Simulation summary

Calculations on Hf6Ga2Si (P4/mmm, no. 123) with DFT-r2SCAN yield a mean density of states in a window of roughly ±0.2 eV centred on E_F of 0.912 states/eV per atom.
With PET-OMAD-S (machine-learned potential), we obtain for Sc3Cu2Zn (P4/mmm) a K_0 of 85 GPa.
With DFT-HSE06, we obtain for W3Pt (Pm-3n) (+2% biaxial strain in the (001) plane, other dimensions held) a calculated band-gap energy of 0.00 eV.
With DFT-PBEsol, we obtain for ordered Mg0.2Cd0.8Te (R3m, no. 160) a m_h* (harmonic average over directions) of 0.193 m0.